Computed values

## Si2H6 adsorbed on Mo(321) precovered with 1.8 acac per nm², 1.67 nm² cell, acac: acetylacetonate
rev-vdW-DF2 results
remark: this method missed its lab check on clean surfaces; an adsorbed state may be short-lived; only a state on top of the layer, and a chemisorbed one may have been missed; it may split as it lands; the layer has a lower arrangement that the search missed
energy of adsorption (negative = exothermic): -0.40 eV

## otherwise H-passivated Ge(001)-2×1 surface, reaction SiH2Cl2(g) → SiHCl2* + H* (dissociative adsorption; SiHCl2 goes to the Sn atom and H to the Ge atom) at the two atoms of one dimer (bare Ge and bare Sn), 2.56 nm² surface cell
rev-vdW-DF2//r²SCAN+rVV10 results
remark: not checked against measurements
E_ads before reaction (negative = bound): -0.41 eV
product energy referenced to the separated reactants, at the energetically preferred site found: -1.11 eV

## hydroxylated wurtzite ZnO(10-10), with 3.0 terminal OH, 3.0 bridging OH and 3.0 H2O per nm², O atom (in C9H21O3Ti; bonded to C and Ti; accepting an H bond from O; one of 3 alike) of the adsorbed product of the step O-H* + Ti(OiPr)4 → O-Ti(OiPr)3* + iPrOH, coverage 0.75 per nm²
r²SCAN ΔSCF on r²SCAN+rVV10 geometries results
remark: its lab check passed, but had no case like this; the product may have lower forms
O 1s core ionization energy (relative to the vacuum level of the surface with no adsorbate, calibrated using one experimental peak): 535.80 eV
XPS chemical shift of O 1s from the substrate component: 0.85 eV
initial-state term of ΔE_B(O 1s) relative to the substrate line: -0.08 eV
core-hole screening contribution to the O 1s BE shift relative to the substrate signal: 0.93 eV

## ZrSiO4 (I4_1/amd), complex of a substitutional Al impurity at the Si site and an O monovacancy, charge +2, spin 1/2, about C1 symmetry, nucleus: O with 2 Zr at 2.18 to 2.24 Å and 1 O at 2.45 Å, with the most spin
HSE06 hybrid DFT results
smallest-magnitude principal value of the ¹⁷O hyperfine tensor: 91.2 MHz
oxygen-17 hyperfine interaction tensor eigenvalue with the middle absolute value: 92.5 MHz
largest-magnitude principal value of the ¹⁷O hyperfine tensor: -306 MHz
core contribution to the ¹⁷O Fermi contact term: 114 MHz

## monoclinic HfO2, complex of a substitutional F impurity at the O site and a substitutional In impurity at the Hf site, charge -1, spin 1/2, on the O site with 3 Hf at a mean 2.08 Å, about C1 symmetry, nucleus: F with 2 Hf at 2.09 to 2.18 Å, 1 In at 2.28 Å and 1 O at 2.37 Å, part of the defect, 2.28 Å from the atom with the most spin
r²SCAN on HSE06 geometries results
remark: this charge is never the stable one; in a test radical the isotropic part was over 25% off the all-electron value
isotropic ¹⁹F hyperfine coupling constant: 648 MHz
¹⁹F axial hyperfine parameter (A∥ − a_iso)/2: 38.1 MHz

## single F atom adsorbed on monolayer MoTe2
transition-state theory on HSE06//r²SCAN+rVV10 with r²SCAN+rVV10's prefactor results
remark: the same calculation in r2SCAN+rVV10 missed its lab check on barriers
Γ_hop per path in the easiest direction at 25 °C: 2.4e+07 s⁻¹
Γ_hop per path in the easiest direction at 100 °C: 3.1e+08 s⁻¹
Γ_hop per path in the easiest direction at 250 °C: 5.7e+09 s⁻¹
Γ_hop per path in the easiest direction at 400 °C: 2.8e+10 s⁻¹

## gas-phase silylation Rh(hfac)(CO)2 + SiHCl3 → Rh(SiCl3)(CO)2 + Hhfac, Hhfac: hexafluoroacetylacetone (enol), hfac: hexafluoroacetylacetonate
ωB97M-V//ωB97X-D3(BJ) results
Eckart-barrier tunneling enhancement factor at the highest saddle point at 100 °C: 1
Eckart-barrier tunneling enhancement factor at the highest saddle point at 200 °C: 1
Eckart-barrier tunneling enhancement factor at the highest saddle point at 300 °C: 1
Eckart-barrier tunneling enhancement factor at the highest saddle point at 400 °C: 1

## the reaction Ni(acac)2(g) + 21/5 chd(g) → Ni(s) + 21/5 C6H6(g) + 3 C2H4(g) + 4 CO(g) + 26/5 H2(g), acac: acetylacetonate, chd: 1,3-cyclohexadiene
rev-vdW-DF2 results
remark: this method missed its lab check, putting depositions too far uphill
ΔE_elec of reaction: 6.13 eV
Gibbs free energy of reaction at 200 °C and 1 bar partial pressure of each gas: -2.89 eV
Gibbs free energy of reaction at 300 °C and 1 bar partial pressure of each gas: -4.44 eV
Gibbs free energy of reaction at 400 °C and 1 bar partial pressure of each gas: -6.00 eV

## 4H-SiC (P6_3mc), complex of a C-on-Si antisite and a substitutional Ti impurity at the Si site, 4H polytype, charge -1, spin 1/2, on the quasi-cubic site of Si and the quasi-cubic site of Si, about C1 symmetry, nucleus: Si with 4 C at 1.83 to 1.90 Å, 3.16 Å from the atom with the most spin
DD-PBE0 on HSE06 geometries results
remark: the isotropic part lacks core polarization
²⁹Si Fermi contact term: -41.6 MHz
axial spin-dipolar term b of the ²⁹Si A-tensor (A∥ = a_iso + 2b): -2.13 MHz

## (001) SnF4, reaction Sn(C2H5)4* → Sn vacancy + Sn(C2H5)4(g) at a top Sn atom (originally bonded to 6 F), 1.65 nm² surface cell
HSE06-D3(BJ)//r²SCAN+rVV10 results
remark: not checked against measurements; a ligand is more a radical than an anion; a state is an ion pair, not a neutral adsorbed molecule; a state may be metastable; its electronic state is in doubt
energy required for desorption of the etch product: 0.36 eV

## atom of oxygen bound to the silicon-terminated (110) face of Mo3Si already covered with 3.0 CO units per square nanometer, surface cell area 1.35 nm²
rev-vdW-DF2 results
Bader charge on the adsorbate (net): -1.35 e
adsorption-induced work function shift Δφ: 0.08 eV
highest-frequency harmonic mode of the adsorbate: 606 cm^-1

## reaction Ir(cod)(Cp)* → Ir(cod)* + (Cp)* on Ir(100), cod: 1,5-cyclooctadiene
RPBE//rev-vdW-DF2 results
remark: this method puts whole depositions too far uphill
reaction energy for separately adsorbed reactants and products: -3.29 eV

## ZrO2:(Zn,W) in the polar Pca2₁ phase, on 6.25% and 6.25% of cation sites respectively, σ = 0, Zr28Zn2W2O64 SQS (one configuration), homogeneous P reversal through Pbcm, O anions traversing the metal planes
r²SCAN+rVV10 results
transition-state cell volume normalized per cation site: 32.80 Å3
calculated energy gap (at the transition state): 2.86 eV

## the reaction Ti(CH3CH(CH3)O)2* + H* → Ti(CH3CH(CH3)O)* + CH3CH(CH3)OH* on Si/Ti-terminated Ti5Si3(0001)
rev-vdW-DF2 results
remark: this method puts whole depositions too far uphill; the program warned about an electronic state
reaction energy for separately adsorbed reactants and products: 2.46 eV

## Ta2Si (I4/mcm)
RPBE on rescaled r²SCAN geometries results
Fermi-level density of states D(E_F) of the bulk crystal: 0.529 states/(eV atom)

## wurtzite GaN (P63mc), Sr on Ga's site, charge +1, spin 1, about Cs symmetry
r²SCAN on HSE06 geometries results
sum of Ga atomic spin populations: -0.05 electrons
sum of N atomic spin populations: 1.96 electrons
sum of Sr atomic spin populations: 0.09 electrons

## non-crystalline InGaZnO4 carrying 6.9 OH per nm² of surface, C atom (bonded to 3 H and C; one of 4 alike) of intact adsorbed Hf(NEtMe)4, coverage 0.43 × 10¹⁴ cm⁻²
PBEsol ΔSCF on r²SCAN+rVV10 geometries results
remark: not checked against measurements; one small patch, and a learned potential made the glass; the surface is metastable, as it has a lower form; at best metastable, as a reacted form is lower
C 1s photoelectron peak shift on the binding-energy scale, taking C bonded to 3 H and one C in vapor-phase TEMAH as zero: -0.32 eV

## V_As near the In0.5Al0.5As/In0.5Ga0.5As(001) interface, with the In0.5Al0.5As pseudomorphic, z = 5.1 Å into In0.5Al0.5As, with z = 0 at interface 1, site surrounded by 2 Al and 2 In nearest neighbours
r2SCAN meta-GGA results
remark: one site in one model; one charge is only metastable; includes a wider rearrangement of the stack; the same calculation in HSE06 missed its lab check
thermodynamic charge transition level ε(-1/-2) referenced to the In0.5Ga0.5As valence band maximum: 1.03 eV

## water-induced Zn–Te bond scission in aqueous Zn(OH)(H2O)2-TeH (a molecular model of ZnTe), hydrolysis in pure water, 3 additional explicit water molecules
ωB97M-V/SMD//B3LYP-D4 results
remark: this method missed its lab check; the change with temperature is unreliable; the vibrations don't confirm a saddle; the metal has fewer neighbors than in many solids, so may react far more easily than its film; the metal may hold too few waters; ωB97M-V's barriers on metals are below measured ones
ΔG‡(80 °C, largest rise from reactants or any earlier minimum): 54.1 kJ mol⁻¹
common logarithm of the transition-state theory (TST) rate per bond per second in pure water at 80 °C: 4.9
ΔG‡(160 °C, largest rise from reactants or any earlier minimum): 70.1 kJ mol⁻¹
common logarithm of the transition-state theory (TST) rate per bond per second in pure water at 160 °C: 4.5

## GaAs, complex of an As-on-Ga antisite and a substitutional Be impurity at the Ga site, charge 0, Cs symmetry, local vibrational mode: the 3rd highest of 3
r2SCAN meta-GGA results
harmonic wavenumber: 447 cm^-1
harmonic vibrational frequency (64-site supercell, single k-point): 463 cm^-1

## elementary step HCOOH* → COOH* + H* on Rh(111) precovered with 1.3 cyclopentadienyl groups per nm², surface cell area 1.57 nm²
r²SCAN+rVV10//rev-vdW-DF2 results
remark: the same calculation in rev-vdW-DF2 missed its lab check on clean surfaces' barriers; any barrier to entering the layer is left out; the slab's lower magnetic state isn't used
transition-state energy relative to the gas-phase reactant: -0.62 eV

## rutile SnO2 (P42/mnm), Tc on Sn's site, charge +2, spin 1/2, about D2h symmetry, nucleus: Tc with 6 O at 1.89 to 1.93 Å, part of the defect and with the most spin
r²SCAN on HSE06 geometries results
remark: transition-metal guests' couplings missed their lab check; the orbital term is left out, and may be large
⁹⁹Tc Fermi contact coupling: -268 MHz
⁹⁹Tc dipolar hyperfine constant b (A∥ = a + 2b): -122 MHz

## aqueous Si–Sn oxidation reaction between H2O2 and the SiH2(OH)–SnH3 molecular cluster model of SiGeSn, 3 additional explicit water molecules, 1 M etchant, stepwise oxidation
r²SCAN-D4/SMD//B3LYP-D4 results
remark: this method missed its lab check
ΔG‡(25 °C, largest rise from reactants or any earlier minimum): 56.4 kJ mol⁻¹
log10 of the pseudo-first-order Eyring rate constant per bond in s⁻¹ at 25 °C and 1 mol/L etchant: 2.9

## RhSi (Pnma), substitutional Os impurity at the Si site, rich limits from the elemental reference phases or the onset of spontaneous vacancy formation, neglecting secondary compound phases
r2SCAN meta-GGA results
remark: not checked against measurements
defect formation energy of dissolved Os, Rh-rich chemical potentials, bulk Os reference: 2.77 eV
defect formation energy of dissolved Os, Si-rich chemical potentials, bulk Os reference: 4.46 eV

## regular As-As bond near the Al2O3/As-terminated In0.5Ga0.5As(001) interface, 1.2 Å into the In0.5Ga0.5As from interface 1, the upper As-terminated (001) face of In0.5Ga0.5As against Al2O3, at a site bonded to 1 As + 1 Ga + 1 In
HSE06 hybrid DFT results
remark: one site in one model
shortest distance across the site, As-As (charge state +1): 4.29 Å

## gaseous WHCl, name: chlorohydridotungsten
binary-encounter-Bethe (BEB) theory on Hartree-Fock orbitals with an ωB97M-V threshold results
remark: not checked against measurements
electron collisional ionisation rate coefficient in a Maxwellian plasma with kT_e = 2 eV: 3.8e-16 m³/s
electron collisional ionisation rate coefficient in a Maxwellian plasma with kT_e = 3 eV: 2.8e-15 m³/s
electron collisional ionisation rate coefficient in a Maxwellian plasma with kT_e = 5 eV: 1.6e-14 m³/s

## wurtzite AlN (P63mc), Hf on Al's site next to Ti on Al's site, charge +1, spin 1/2, about Cs symmetry, nucleus: Al with 4 N at 1.86 to 1.89 Å, 3.24 Å from the atom with the most spin, mean of 2 alike
r²SCAN on HSE06 geometries results
remark: the isotropic part lacks core polarization
a_iso(²⁷Al): 6.17 MHz
²⁷Al anisotropic hyperfine constant b (A∥ = a + 2b): 0.82 MHz

## H-passivated diamond(111), one H on each top C atom, etch step (*C)3CH + HCl(g) → (*C)3CCl + H2(g) (HCl replacing H), 0.88 nm² surface cell
rev-vdW-DF2//r²SCAN+rVV10 results
remark: not checked against measurements
adsorption energy E_ads before reaction (negative = exothermic): -0.13 eV
relative energy of the separated products (separated reactants = 0): 0.52 eV
reaction energy ΔE_r (free reactants to adsorbed products, desorption excluded): 0.47 eV
desorption energy of the gas-phase product: 0.05 eV

## non-crystalline SiO2 bearing 4.1 surface OH groups per nm², reaction (O)2Zr(NMe2)2* + H2O → (O)2Zr(NMe2)(OH)* + HNMe2 (co-reactant's ligand exchange; following O-H* + Zr(NMe2)4 → O-Zr(NMe2)3* + HNMe2 and then O-H* + O-Zr(NMe2)3* → (O)2Zr(NMe2)2* + HNMe2; the grafted Zr is bonded to two O and one OH of the surface), 1.45 nm² supercell
rev-vdW-DF2//r²SCAN+rVV10 results
remark: not checked against measurements; includes a rearrangement of the surface; one patch of a glass that a learned potential made
adsorption energy E_ads of the reactant (negative = exothermic): -0.73 eV

## HCOOH* → HCO* + OH* step on acac-precovered Ru(0001) (2.5 acac nm⁻²), 1.59 nm² cell, acac: acetylacetonate
harmonic transition-state theory on rev-vdW-DF2 results
remark: this method missed its lab check on clean surfaces' barriers
log₁₀ of the forward rate constant k_f (s⁻¹) at 200 °C: 12.1
log₁₀ of the forward rate constant k_f (s⁻¹) at 300 °C: 12.3
log₁₀ of the forward rate constant k_f (s⁻¹) at 400 °C: 12.5

## HfZrO4 (Pc), complex of a substitutional Al impurity at the Zr site and a H interstitial, polar orthorhombic phase, Hf and Zr in alternate (001) planes, charge -1, spin 1/2, about C1 symmetry, nucleus: Hf with 7 O at 2.05 to 2.27 Å, 3.28 Å from the atom with the most spin
DD-PBE0 on HSE06 geometries results
remark: this charge is never the stable one
net unpaired spin inside the atomic Voronoi polyhedron: 0.105 electrons

## CO adsorbed on monolayer MoSe2 (freestanding), molecular adsorption, coverage 0.66 nm⁻²
r²SCAN+rVV10 results
shortest nonbonded distance from C of the adsorbed species to Se of the substrate surface: 3.58 angstrom
maximum adsorption-induced C–O bond length change: 0.001 angstrom